DFT results

Formula & Symmetry & Method & Remark & Energy of formation [eV per atom] \\
\hline
CsHgBiF6 & P312 & HSE & - & -2.22 \\
CaRuO3 (calcium ruthenium trioxide) & Pnma & MS-PBEl & doubtful: it includes the strain energy of another functional's geometry & -1.72 \\